Simulation summary

HfPtTe (P4/nmm) was studied in r²SCAN, where its shear modulus μ equals 30 GPa and its elastic modulus equals 82 GPa.
AlP (P4₂/mnm) was studied in HSE06, where its E_f equals -0.67 eV atom⁻¹. Experiment gives AlP (F-43m) a formation enthalpy of -39.3 kcal/mol (298 K).